Computed values

compound & space group & theory & bulk elastic modulus [GPa] \\
\hline
Cs$_2$KCoH$_6$ (cesium potassium cobalt hydride) & Fm$\bar{3}$m & GGA-PBEsol & 25 \\